a 5-atom Ni cluster on TiN(111), with a full layer of F in the places of the next N, lowest heaped or upright form by r2SCAN+rVV10 (remark: an idealized termination) => smallest Ni-Ni separation within the cluster 2.25 Å, d_min to surface F 2.01 Å, cluster net charge from Bader analysis 0.62 e, net spin magnetization of the cluster by Hirshfeld partitioning 4.7 Bohr magnetons, adhesion energy of the cluster to the support, without cluster relaxation energy (positive = attractive) 1.31 eV